DFT results

crystalline Nb3ZrN4 on amorphous HfO2 by DFT (r2SCAN) (remark: a learned potential made the glass; this method failed its lab check) → effective work function (EWF) 3.489 eV
crystalline V₃Nb–amorphous Al₂O₃ interface by r2SCAN with HSE06 band edges (remark: a learned potential made the glass; doubtful) → barrier height ΦBp 4.444 eV
CdSe(11-20) (P6₃mc) on Ba₄Sb₂O(101) (I4/mmm) by r2SCAN+rVV10 → interfacial work of separation 0.92 J/m^2, minimum interfacial distance 2.17 Å, interfacial dipole 2.44 eV
Co₃O₄(110) (Fd-3m) on AlAs(110) (F-43m) by r2SCAN+rVV10 → interfacial work of separation 1.85 J/m^2, minimum interfacial distance 1.78 Å, interfacial dipole -0.46 eV
MoSe₂(0001) (P6₃/mmc)/WS₂(0001) (P6₃/mmc) stack by r2SCAN+rVV10 with HSE06 band edges → VBM of MoSe₂ relative to WS₂ 0.26 eV, CBM of MoSe₂ relative to WS₂ 0.16 eV
Ag₂MoO₄(111) (Fd-3m)/RbLuS₂(0001) (R-3m) stack by r2SCAN+rVV10 with HSE06 band edges → VBM of Ag₂MoO₄ relative to RbLuS₂ -0.69 eV, CBM of Ag₂MoO₄ relative to RbLuS₂ -0.42 eV
crystalline ScWN₂–amorphous HfO₂ interface, with 4.5 interfacial O atoms per nm² by r2SCAN with HSE06 band edges (remark: a learned potential made the glass; doubtful) → barrier height ΦBp 3.473 eV
vertical PtSe₂/ZrSe₃ heterostructure of monolayers by HSE06 with r2SCAN's spin-orbit shift → calculated bandgap of ZrSe₃ 1.222 eV, calculated bandgap of PtSe₂ 1.741 eV
TaIrTe₄(001) (Pmn2₁) on KF(100) (Fm-3m) by r2SCAN+rVV10 → minimum interfacial distance 3.21 Å, interfacial dipole 0.30 eV
In(101) (I4/mmm) on ScAs(100) (Fm-3m) by r2SCAN+rVV10 → interfacial work of separation 0.82 J/m^2, minimum interfacial distance 2.81 Å, ΔΦ (In relative to ScAs) -0.34 eV
interstitial oxygen segregated at the PtSi(110)/Si₀.₅Ge₀.₅(111) interface, 1.25×10¹⁴ per cm² by DFT (r2SCAN) (remark: another sort of site lies lower; an idealized interface; this method failed its lab check) → ΔE_seg (Si₀.₅Ge₀.₅ bulk → interface) -1.05 eV, ΔE_seg (PtSi bulk → interface) -3.16 eV, partition energy E_part (in PtSi − in Si₀.₅Ge₀.₅) 2.11 eV
Sr₃SnO(100) (Pm-3m) on MgS(100) (Fm-3m) by r2SCAN+rVV10 → minimum interfacial distance 2.17 Å, interfacial dipole -0.07 eV
ScCu₂Ga deposited on Ga₂AsP(001) by r2SCAN with HSE06 band edges (remark: this method failed its lab check) → barrier height ΦBn 0.62 eV, barrier height ΦBp 1.19 eV
SrBi₂O₄(100) (C2/m) on Gd₃Ga₅O₁₂(110) (Ia-3d) by r2SCAN+rVV10 → interfacial work of separation 0.76 J/m^2, minimum interfacial distance 1.95 Å, interfacial dipole -0.80 eV
Ir2Si on Si(111), with segregated Be by DFT (r2SCAN) → interfacial energy per unit area (γ_int) -0.24 J/m^2
RbErO₂(10-11) (R-3m)/CdGeAs₂(110) (I-42d) stack by r2SCAN+rVV10 with HSE06 band edges (remark: 4f levels left out) → VBM of RbErO₂ relative to CdGeAs₂ -3.01 eV, CBM of RbErO₂ relative to CdGeAs₂ 1.63 eV
α-FeSi2 on Si(111), with segregated Ba by r2SCAN with HSE06 band edges (remark: this method failed its lab check) → barrier height ΦBn 0.49 eV, barrier height ΦBp 0.63 eV
stack of two ZrTe₂ monolayers by r2SCAN+rVV10 (remark: this method failed a lab check: work of separation) → work of adhesion 0.328 J/m^2
Bi(0001) on HfO2(100) (polar orthorhombic hafnia structure) by r2SCAN+rVV10 with HSE06 band edges → barrier height ΦBn 2.01 eV
largely disordered La3Cu on amorphous ZrO2 with 2 O/nm² between them by r2SCAN with HSE06 band edges (remark: a learned potential made the glass; doubtful) → barrier height ΦBp 4.397 eV
GeTe(100) (Fm-3m) on Si₃N₄(10-10) (P6₃/m) by r2SCAN+rVV10 → interfacial work of separation 1.56 J/m^2, minimum interfacial distance 1.99 Å, interfacial dipole -1.39 eV
amorphous SiO₂/largely crystalline HfO₂ with an oxide layer whose cations are 75% Nb and 25% Mo by DFT (r2SCAN) (remark: a learned potential made the glass) → ΔVth -0.178 V, additional thickness 3.650 Å, energy per cation relative to the crystalline oxide -0.023 eV
P-doped TiC(111)/4H-SiC(0001) interface (P on Si site), 0.76×10¹⁴ per cm² by DFT (r2SCAN) (remark: an idealized interface; this method failed its lab check on Si and Ge) → change in the conduction-band Schottky barrier with dopant segregation (doped − undoped) -0.06 eV
Ca₂In deposited on AlN(0001) by r2SCAN with HSE06 band edges (remark: this method failed its lab check) → barrier height ΦBn 2.12 eV, barrier height ΦBp 3.49 eV